DFT results

Compound & System & Functional & Remark & Result \\
\hline
6-atom Pd cluster on TiN(111) terminated by a complete O layer at the positions of the next N layer & best structure from the search, no reaction with the substrate & r²SCAN+rVV10 & this method missed its lab check; this method wrongly makes the bulk metal magnetic; an idealized termination & excess energy per atom relative to the bulk metal 1.74 eV \\
Zn6 cluster adsorbed on clean InP(110) & best structure from the search, no reaction with the substrate & rev-vdW-DF2 & the same calculation in r2SCAN+rVV10 missed its lab check; the flat form isn't level & excess energy per atom relative to the bulk metal 0.35 eV; per-atom atomization energy of the supported cluster, to free atoms and the bare surface 0.75 eV; energy to split into supported clusters of 3 and 3 atoms -0.21 eV \\
a 2-atom Co cluster on bare monoclinic WO3(001) & lowest form found, unreacted with the surface & r²SCAN+rVV10 & this method missed its lab check; an atom lies within the surface; the reference is hcp Co, though this method puts fcc lower & excess energy per atom relative to the bulk metal 1.14 eV \\
cluster of 5 gold atoms on an octahedrally coordinated (1T) SnS$_2$ monolayer & best structure from the search, no reaction with the substrate & rev-vdW-DF2 & the same calculation in r2SCAN+rVV10 missed its lab check & excess energy per atom relative to the bulk metal 1.03 eV; per-atom atomization energy of the supported cluster, to free atoms and the bare surface 2.34 eV; energy to split into supported clusters of 3 and 2 atoms 1.23 eV \\
a 3-atom Ta cluster on hydroxylated monoclinic HfO2(-111), with 2.3 terminal OH and 2.3 bridging OH per nm² & lowest form found, including any reaction with the surface & rev-vdW-DF2 & the same calculation in r2SCAN+rVV10 missed its lab check; it reacts with the surface, and a lower structure may well be missing & excess energy per atom relative to the bulk metal 1.92 eV; per-atom atomization energy of the supported cluster, to free atoms and the bare surface 6.33 eV \\
6-atom zinc cluster on an unsupported MoS$_2$ monolayer with one out of 16 upper-layer S atoms missing & best structure from the search, no reaction with the substrate & rev-vdW-DF2 & the same calculation in r2SCAN+rVV10 missed its lab check; a larger cell may hold a lower, longer shape & excess energy per atom relative to the bulk metal 0.60 eV; per-atom atomization energy of the supported cluster, to free atoms and the bare surface 0.51 eV \\
5-atom Ta cluster on bare β-Si$_3$N$_4$(0001) & best structure from the search, no reaction with the substrate & r²SCAN+rVV10 & this method missed its lab check; rests on an intact structure that is metastable against reacting with the surface; the surface is metastable, as it has a lower form; the flat form isn't level & excess energy per atom relative to the bulk metal 0.79 eV; per-atom atomization energy of the supported cluster, to free atoms and the bare surface 7.51 eV; energy to split into supported clusters of 3 and 2 atoms -0.74 eV \\
a 4-atom Ru cluster on Si(111), with one CH3 on each top Si atom & lowest form found, unreacted with the surface & rev-vdW-DF2 & the same calculation in r2SCAN+rVV10 missed its lab check; may include a change of the surface itself; an atom lies within the surface; the lowest form lies wholly beneath the top layer; the flat form isn't level & excess energy per atom relative to the bulk metal 0.94 eV; per-atom atomization energy of the supported cluster, to free atoms and the bare surface 6.22 eV; energy to split into supported clusters of 2 and 2 atoms 2.58 eV \\
Ni_6/SiO$_2$(101) (α-cristobalite, 2.4 OSiMe3 nm⁻², 2.4 OH nm⁻²) & best structure from the search, no reaction with the substrate & rev-vdW-DF2 & the same calculation in r2SCAN+rVV10 missed its lab check; may include a change of the surface itself; an atom lies within the surface; rests on an intact structure that is metastable against reacting with the surface & excess energy per atom relative to the bulk metal 2.05 eV; energy to split into supported clusters of 4 and 2 atoms 2.56 eV; energy to split into supported clusters of 3 and 3 atoms 2.23 eV \\
Ni6 cluster adsorbed on monolayer MoTe$_2$ & best structure from the search, no reaction with the substrate & r²SCAN+rVV10 & this method missed its lab check; an atom lies within the surface; rests on an intact structure that is metastable against reacting with the surface & excess energy per atom relative to the bulk metal 1.53 eV; per-atom atomization energy of the supported cluster, to free atoms and the bare surface 3.32 eV; energy to split into supported clusters of 4 and 2 atoms -2.18 eV; energy to split into supported clusters of 3 and 3 atoms -2.54 eV \\
Pd2 cluster adsorbed on monolayer MoSe$_2$ & best structure from the search, no reaction with the substrate & r²SCAN+rVV10 & this method missed its lab check; this method wrongly makes the bulk metal magnetic & excess energy per atom relative to the bulk metal 1.91 eV \\
adsorbed Al 4-mer on clean rutile-type TiO$_2$(110) & best structure from the search, no reaction with the substrate & r²SCAN+rVV10 & this method missed its lab check; an atom lies within the surface; the lowest form lies wholly beneath the top layer; depends on the slab's thickness & excess energy per atom relative to the bulk metal -0.94 eV; per-atom atomization energy of the supported cluster, to free atoms and the bare surface 4.68 eV; energy to split into supported clusters of 2 and 2 atoms -1.27 eV \\